Crystal, Case, Theory, Remark, Result
"Si(110), with one H on each top Si atom, after replacing 4.8 H per nm² by Br", "reaction H(surface) + 1/2 Br2(g) → Br(surface) + 1/2 H2(g), 1.25 nm² cell", rev-vdW-DF2//r2SCAN+rVV10, r2SCAN+rVV10 missed its lab check on metals, average reaction energy from zero to this coverage -1.27 eV
N on O's site in amorphous InGaZnO4 of low density (5.53 g/cm³), mean over sites, HISS, "a learned potential made the glass; not checked against measurements, and a related check on crystals missed; a single hole may be bound too weakly", Ec − ε(+/0) 1.37 eV; Ec − ε(0/-) 1.14 eV; ε(+/0) − Ev 2.02 eV; ε(0/-) − Ev 2.26 eV
low-cristobalite SiO2(101) carrying 4.9 single silanol (≡Si–OH) sites per nm², "etch step (*O)3HfF + H2O(g) → (*O)2HfF(OH)···*OH (H2O adding across the Hf-O back bond; Hf in place of the reacting Si atom), 1.63 nm² cell", r2SCAN+rVV10, -, "calculated electronic band gap of the thin slab prior to the step, with surface states included 6.64 eV; calculated thin-slab bandgap (transition state, surface states included) 6.61 eV; calculated energy gap Eg of the thin slab with its surface states after reaction, before product desorption 6.55 eV"
O at the (10-12)[1-210] symmetric tilt grain boundary of hcp Ru, one solute atom per 0.69 nm², r2SCAN, not checked against measurements, "ΔEFS, interstitial solute from bulk Ru to the cleaved surface, solute not relocated after cleavage (negative if bound) -4.50 eV"
"hydroxylated m-HfO2(-111) (2.3 terminal OH nm⁻², 2.3 bridging OH nm⁻²)", "reaction O-H* + TiCl4 → O-TiCl3* + HCl (first ligand exchange), 1.31 nm² cell", r2SCAN+rVV10, -, formed Ti-O bond length in the final state (FS) 1.73 Å
bare (111)-oriented copper surface, "C atom (bonded to 3 H and I) of intact adsorbed CH3I, coverage 1.14 per nm²", PBEsol ΔSCF on r2SCAN+rVV10 geometries, not checked against measurements, "C 1s core-electron binding energy shift (ΔCEBE) relative to C attached to 3 H and I in an isolated CH3I molecule, once the adsorbate-free surface's work function is added -2.44 eV"
"H-transfer step from adsorbed BHI to the Mo(110) surface, BHI* → BI* + H*", -, harmonic transition-state theory on r2SCAN+rVV10//rev-vdW-DF2, "the same calculation in rev-vdW-DF2 missed its lab check on barriers; the barrier may be far too high, as the path may not begin at the reactant's lowest pose; only an estimate, as no saddle converged", log10 of the forward rate coefficient in s⁻¹ at 200 °C 10.0; log10 of the forward rate coefficient in s⁻¹ at 300 °C 10.5; log10 of the forward rate coefficient in s⁻¹ at 400 °C 10.9; log10 of the backward rate constant in site⁻¹ s⁻¹ at 300 °C and unit coverages 9.1